Calculated properties

Calculations on Cs2Au2I5Br (Fmm2) with DFT (r2SCAN) (remark: doubtful: the cells may differ in a second way, such as a distortion that only some of them made, so their differences needn't come from the stated change) yield a calculated Eg of 0.63 eV.